Computed values

cubic TmMg3 in Pm-3m (in the TmIn3 lattice) was studied in PBEsol+SOC, where its density of states within about 0.2 eV of the Fermi energy equals 2.758 states/eV per atom, its largest atomic spin magnetic moment equals 1.127 Bohr magnetons and its maximum on-site orbital magnetic moment (absolute value) equals 2.116 Bohr magnetons. orthorhombic ZrTi3Ge2 in Fmm2 (+2.4% [100] uniaxial strain) was studied in LDA, where its density of states within about 0.2 eV of the Fermi energy equals 0.715 states/eV per atom. Within AM05, trigonal HfMoSi3C5 in P3m1 (remark: doubtful: the average over energy may be far from the value at the Fermi level itself, and can even change the other way) is found to have a density of states within about 0.2 eV of the Fermi energy of 0.371 states/eV per atom. orthorhombic NiIr5 in Cmmm (+2% biaxial strain parallel to (001)) was studied in LDA, where its density of states within about 0.2 eV of the Fermi energy equals 1.290 states/eV per atom. Within HSE06, tetragonal RuNiAl2 in P4/mmm is found to have a density of states within about 0.2 eV of the Fermi energy of 0.219 states/eV per atom, an average Fermi velocity of 7.696 10⁵ m/s, a Hill shear modulus of 115.2 GPa, an aggregate Young's modulus Y (VRH) of 288.1 GPa, an elastic modulus C11 of 331.2 GPa and an elastic modulus C12 of 137.4 GPa. Within r2SCAN, W2Ti3C5 in R-3m is found to have a density of states within about 0.2 eV of the Fermi energy of 0.276 states/eV per atom. Within optB88-vdW, tetragonal Pd2AuSn in P4/mmm is found to have a density of states within about 0.2 eV of the Fermi energy of 0.599 states/eV per atom, an average Fermi velocity of 4.470 10⁵ m/s, a Hill shear modulus of 23.56 GPa, an aggregate Young's modulus Y (VRH) of 66.87 GPa, an elastic modulus C11 of 177.4 GPa and an elastic modulus C12 of 96.53 GPa. Within r²SCAN+D3(BJ), SbP5 in Cm (-4.5% biaxial strain in the (001) plane, other dimensions held) is found to have a density of states within about 0.2 eV of the Fermi energy of 0.190 states/eV per atom, a total energy per atom referenced to zero strain of 39.13 meV per atom and an avg. in-plane stress (+ = tension) of -7.205 GPa. Within r²SCAN+rVV10, MoPt3Si5 in P3m1 is found to have a density of states within about 0.2 eV of the Fermi energy of 0.441 states/eV per atom. Within PBEsol, tetragonal ditungsten nitride (W2N) in P42/mnm is found to have a density of states within about 0.2 eV of the Fermi energy of 0.635 states/eV per atom. Pb2CuO2ClBr in I4mm was studied in AM05, where its density of states within about 0.2 eV of the Fermi energy equals 0.190 states/eV per atom. Within TM, tetragonal ZrNiAgSi2 in I-4m2 is found to have a density of states within about 0.2 eV of the Fermi energy of 0.324 states/eV per atom.